Cd6Te5Se in P31m | r²SCAN | me* 0.09 m_0